Calculated properties

InGeTe3 (space group R-3) was studied in TM (remark: doubtful: it includes the strain energy of another functional's geometry), where its heat of formation equals -0.2 eV atom⁻¹.

Within WC, MoV (space group Pm-3m) (remark: doubtful: it includes the strain energy of another functional's geometry) is found to have a heat of formation of -0.1 eV atom⁻¹.

Within DFT-LDA, ScSi (space group Pnma) (remark: doubtful: it includes the strain energy of another functional's geometry) is found to have a heat of formation of -0.9 eV atom⁻¹.

LiNaO4PdZn (space group P2/m) was studied in vdW-DF, where its heat of formation equals -1.4 eV atom⁻¹.

Within MS-PBEl, AgCuHf2K2S6 (space group Amm2) (remark: doubtful: it includes the strain energy of another functional's geometry) is found to have a heat of formation of -1.2 eV atom⁻¹.

Ag2Ba4N (space group P21/m) was studied in GGA-PBEsol, where its heat of formation equals -0.3 eV atom⁻¹.

BaGaPd2 (space group Pmmn) was studied in optPBE-vdW (remark: doubtful: it includes the strain energy of another functional's geometry), where its heat of formation equals -0.7 eV atom⁻¹.

Within PET-OMat-S (machine-learned potential), a 2D sheet of MoS6V2 (space group C2/m) (1-layer) (remark: doubtful: it includes the strain energy of another functional's geometry) is found to have a heat of formation of -0.8 eV atom⁻¹.

GaAl4P4As (space group Cm) was studied in PET-OMat-S (machine-learned potential), where its heat of formation equals -0.6 eV atom⁻¹.

Within GGA-PBEsol, S4VZr (space group Pc) is found to have a heat of formation of -1.1 eV atom⁻¹.

Within r2SCAN+SOC, YSc2N3 (space group Pmmn) (remark: doubtful: it includes the strain energy of another functional's geometry) is found to have a heat of formation of -2.1 eV atom⁻¹.

Within PET-OMat-S+D3(BJ) (machine-learned potential), a 2D sheet of AgGa2S5Sb (space group P3m1) (1-layer) is found to have a heat of formation of -0.4 eV atom⁻¹.